DFT results

compound & symmetry & case & theory & surface energy [J/m2] \\
\hline
CsCaAl4Ge4 & P4/mmm & (001) surface, another cut & PBE & 0.4 \\
Sn$_3$PbRhCs & #42 & (010) face, another termination & PBE & 0.3 \\